When the nickel-containing Σ = 7 (321)[-111] symmetrical tilt boundary in body-centred cubic Mo (substitutional at Mo site, 5.38 solute atoms/nm²) is calculated with DFT-r2SCAN (remark: the solute changed the boundary's structure), the d_min(Ni-Mo) is 2.38 Å, the shortest Ni–Ni interatomic distance is 2.73 Å, the Bader-analysis charge state of the nickel solute (negative = electrons gained) is -0.62 e and the segregation-induced normal expansion of the grain boundary, relative to the undecorated boundary is -0.35 Å.
When a 5-atom Rh cluster on bare monoclinic ZrO2(-111) (lowest flat-lying form) is calculated with r2SCAN+rVV10, the shortest intracluster Rh–Rh distance is 2.47 Å, the distance to the nearest surface O atom is 2.06 Å, the Q_Bader of the cluster is 0.15 e, the net spin magnetisation of the cluster by Hirshfeld partitioning is 6.7 μB and the cluster adhesion energy referenced to the unrelaxed gas-phase cluster in its supported shape (positive means bound) is 6.95 eV.
We ran r2SCAN+rVV10 on the ligand transfer F* + TiBr4 → Br* + TiFBr3, which hands Br to a top Zn atom (originally bonded to 4 F and 1 O) on fluorinated wurtzite ZnO(10-10) with 11.9 F/nm² (1.34 nm² supercell) (remark: not checked against measurements; a ligand has nearly transferred in the adsorbed state; the surface is metastable, as it has a lower form) and found that its adsorption energy before reaction (negative if bound) is -1.86 eV.
We ran r2SCAN+rVV10//rev-vdW-DF2 on H loss from adsorbed SiH3Cl to give SiH2Cl* and H* on the Ni/Si termination of NiSi(111) after preadsorption of 1.7 CH2CHCH2/nm² (supercell area of 1.16 nm²) (remark: the same calculation in rev-vdW-DF2 missed its lab check on clean surfaces' barriers; the barrier may be too low, as DFT didn't follow the whole path; it binds differently on the clean surface; the clean surface's value is doubtful) and found that its change in transition-state energy from the clean surface, with both energies relative to the gas is -0.39 eV.
We ran rev-vdW-DF2 on the band of the antisymmetric C-H stretch of CH3 bonded to N (2 modes per cell) at the reacting site before the step NMe2* + H* → HNMe2 (earlier: HNMe2 dissociates at a bond to H) on clean (111) surface of rhodium (1.0 nm² surface cell) (remark: such values missed their lab check in r2SCAN+rVV10) and found that its mean harmonic wavenumber weighted by IR intensity is 2961 cm^-1.
We ran DD-PBE0 on HSE06 geometries on aluminum-site magnesium paired with nitrogen-site oxygen in AlN (charge +1, spin 1/2, about Cs symmetry, nucleus: N with 4 Al at 1.88 to 1.90 Å, 2.92 Å from the atom with the most spin) and found that its ¹⁴N isotropic hyperfine coupling constant is 2.07 MHz, its ¹⁴N anisotropic hyperfine constant b (A∥ = a + 2b) is 3.34 MHz, its e²Qq/h (¹⁴N) is 0.43 MHz and its atomic spin population (Voronoi partitioning) is 0.059 electrons.
We ran BEEF-vdW on rev-vdW-DF2 geometries on an ordered monolayer of the carboxylic acid C8H8O2 (R-COOH → RCOO* + H*, R = benzyl, H* on a surface anion) on bare monoclinic HfO2(-111) (remark: not checked against measurements; a small difference, which magnifies errors) and found that its grafting energy per additional molecule between grafting densities of 2.29 and 4.58 nm⁻² (negative = favourable) is -1.0 eV.
When an adlayer of Me-amd on Al/Cu-terminated θ-CuAl2(101) (1.41 nm² cell, Me-amd: N,N'-dimethylacetamidinate) is calculated with rev-vdW-DF2 (remark: not checked against measurements; the surface itself rearranges), the Ē_f per adsorbate (θ = 2.1 nm⁻², zero of energy: CH4(g), NH3(g), H2(g)) is 2.95 eV and the Ē_f per adsorbate (θ = 2.8 nm⁻², zero of energy: CH4(g), NH3(g), H2(g)) is 3.00 eV.
We ran HSE06 on r2SCAN geometries on an O atom (neighbours Ga at 1.86 Å (which has 4 O), Ga at 1.88 Å (4 O), Ga at 1.92 Å (2 O); 2.72 Å from the defect) at an O vacancy with one H 2.1 Å away (charge 0; as H on metal; the missing O was bonded to 2 Ga; the metals nearest to the vacant site are Ga at 1.2 Å, Ga at 2.2 Å, Ga at 3.2 Å, Ga at 3.5 Å and Ga at 3.5 Å) in amorphous Ga2O3 (a-Ga2O3) (remark: a learned potential made the glass; this form is never the stable one in HSE06) and found that its s contribution to the local spin moment in the PAW sphere is 0.006 electrons and its p-orbital spin population in the atom's PAW sphere is 0.021 electrons.
We ran DFT-r2SCAN on lanthanum-site strontium in rhombohedral perovskite LaAlO3 (defect charge of -1) and found that its 3-atom average of the O net atomic charge (Bader) at 2.6 Å from the defect center is -1.58 e, its 6-atom average of the O net atomic charge (Bader) at 2.7 Å from the defect center is -1.57 e, its 3-atom average of the O net atomic charge (Bader) at 2.9 Å from the defect center is -1.56 e and its 4-atom average of the Al net atomic charge (Bader) at 3.3 Å from the defect center is 2.52 e.
We ran LAK on r2SCAN geometries on an O atom (bonded to 2 In and 2 Zn; 3.98 Å from the defect) at an O vacancy holding one H (charge -1; as H on metal; the missing O was bonded to 1 In, 2 Ga and 1 Zn; nearest metals In at 1.6 Å, Ga at 2.0 Å, Ga at 2.1 Å, Zn at 2.7 Å and Ga at 3.5 Å) in amorphous mixed oxide of indium, gallium and zinc in the atomic proportions 2:3:1 (remark: such values missed their lab check; a learned potential made the glass; it may ionize in a larger cell; metals trap two of the electrons, and in HSE06 such forms are almost never as stable as charge +1) and found that its ¹⁷O quadrupole coupling C_Q (eQV_zz/h) is 1.14 MHz.
When an O atom (neighbours Zn at 1.95 Å (which has 4 O), Ga at 2.15 Å (5 O), In at 2.18 Å (6 O), In at 2.24 Å (6 O); 3.5 Å from the defect) at an O vacancy (charge 0; the missing O was bonded to 2 Ga and 1 Zn; nearest metals Ga at 1.3 Å, Zn at 1.9 Å, Ga at 2.7 Å, Zn at 2.8 Å and In at 3.4 Å) in amorphous mixed oxide of indium, gallium and zinc in the atomic proportions 2:1:2 is calculated with HSE06 on r2SCAN geometries (remark: such values missed their lab check; a learned potential made the glass; includes a lasting rearrangement of the glass), the ¹⁷O quadrupole coupling C_Q (eQV_zz/h) is -2.20 MHz and the η (EFG) is 0.64.